Calculated properties

[DFT (r2SCAN)] low-temperature phase MnBi: crystal density = 9.01 g/cm³, energy relative to competing phases = -45 meV atom⁻¹, cohesive energy = 2.80 eV/atom, DOS at the Fermi level = 0.37 per eV per atom; vs measured: density = 9040 kg/m³ (NiAs type)
[r2SCAN+U] xieite (FeCr₂O₄): crystal density = 5.54 g/cm³, energy relative to competing phases = 117 meV atom⁻¹; vs measured: FeCr2O4 (chromite, Fd-3m): density = 5.086 g/cm³ (at STP)